Crystal, Symmetry, Case, Method, Remark, Result
monoclinic Ga₃P₂As, Cc, "-3% biaxial strain parallel to (001), zero out-of-plane strain", GLLB-SC, -, hole effective mass (harmonic mean over directions) 0.228 m0
tetragonal CaZnGe₂O₆, P4/mmm, -, PBEsol, doubtful, hole effective mass (harmonic mean over directions) 1.092 m0
α-Ga₄GeO₈, -, at p = 6 GPa, BLYP, -, hole effective mass (harmonic mean over directions) 3.285 m0
SiS2-type BeCl₂, -, (001) in-plane biaxial strain of +1.2%, r2SCAN+D3(BJ), -, hole effective mass (harmonic mean over directions) 3.051 m0; E_strain 0.390 meV/atom; average of the two in-plane principal stresses (tension taken as positive) 0.226 GPa
monoclinic SiGe₅N₈, Pm, "-1.5% strain along the [010] axis, no transverse cell relaxation", LDA, doubtful, hole effective mass (harmonic mean over directions) 3.759 m0
trigonal In₄Ga₄SSe₇, P3m1, (0001) in-plane biaxial strain of -0.75%, PBE+D3(BJ), -, hole effective mass (harmonic mean over directions) 0.254 m0; E_strain 1.026 meV/atom; average of the two in-plane principal stresses (tension taken as positive) -0.717 GPa
monoclinic HfSiN₂O, Cm, -, PBEsol, doubtful, hole effective mass (harmonic mean over directions) 1.440 m0
high tridymite (SiO₂), -, at p = 4 GPa, PBE, doubtful, hole effective mass (harmonic mean over directions) 1.469 m0